{"compound": "Al1 In1 O3", "space_group": "C2/m", "method": "r2SCAN+D3(BJ)", "remark": "without LO-TO splitting", "highest optical phonon frequency at Γ [cm⁻¹]": 791}
{"compound": "Y2Si2S7", "space_group": "C2/m", "method": "BEEF-vdW", "average volume per atom [Å³ per atom]": 25}
{"compound": "Br2 I4 Mo1 Rb2", "space_group": "I4/mmm", "method": "hybrid DFT (HSE06)", "maximum atom-resolved spin moment [μB]": 1.913}
{"compound": "In3 N1 P2", "space_group": "I-4m2", "method": "hybrid DFT (HSE06)", "calculated bandgap [eV]": 0.3}
{"compound": "Cd1 In4 O8 Zn1", "space_group": "R3m", "method": "MACE-MPA-0 (machine-learned potential)", "wavenumber of the lowest-lying optical phonon at the Brillouin zone centre (negative if imaginary) [cm⁻¹]": 76.90}
{"compound": "Bi2Sb4O8S", "space_group": "P-1", "method": "DFT (PBEsol)", "bulk elastic modulus [GPa]": 24}
{"compound": "Ca1 O6 Rh2", "space_group": "P-31m", "method": "MS1", "remark": "doubtful", "ΔHf [eV per atom]": -1.3}
{"compound": "Al4 Cu1 Ir2 Pt1", "space_group": "C222", "method": "hybrid DFT (HSE06)", "D(E) averaged from about 0.2 eV below to about 0.2 eV above EF [states/eV per atom]": 0.244}
{"compound": "Nb2 Pt1", "space_group": "P4/nmm", "method": "DFT (r2SCAN)", "remark": "without LO-TO splitting", "highest optical phonon frequency at Γ [cm⁻¹]": 246}
{"compound": "Ti2In", "space_group": "Cmcm", "system": "-0.75% biaxial strain in the (001) plane", "method": "r2SCAN+SOC", "calculated bandgap [eV]": 0.0}
{"compound": "α′-Ag3In", "system": "+1.12% shear strain between [001] and [110]", "method": "hybrid DFT (HSE06)", "wavenumber of the lowest-lying optical phonon at the Brillouin zone centre (negative if imaginary) [cm⁻¹]": 90.71}
{"compound": "Cl2 F2 Ta1", "space_group": "P2/c", "system": "at 4.5 GPa", "method": "r2SCAN+rVV10", "remark": "without LO-TO splitting", "highest optical phonon frequency at Γ [cm⁻¹]": 524}